hexagonal GaCdNd (P$\bar{6}$2m, No. 189) was studied in r²SCAN + SOC (remark: The undoped crystal's own electrons and holes change the coefficient by 10 μV/K or more up to 10²⁰ per cm³ at 300 K, up to 10²¹ at 600 K and up to 10²¹ at 900 K, and the second set's often at heavier doping and lower temperature too. Those values, of which some even have their sign reversed, hang on the overlap, and on giving electrons and holes the same relaxation time. r2SCAN can close a real gap. In the DFT code and without spin-orbit coupling, HSE06 gives these bands no gap), where its intrinsic Seebeck coefficient along the a axis at room temperature equals -10 μV/K, its intrinsic Seebeck coefficient along the a axis at 600 K equals -21 μV/K, its intrinsic Seebeck coefficient along the a axis at 900 K equals -28 μV/K, its S$_{c}$ (undoped, 300 K) equals -28 μV/K, its S$_{c}$ (undoped, 600 K) equals -32 μV/K and its S$_{c}$ (undoped, 900 K) equals -22 μV/K.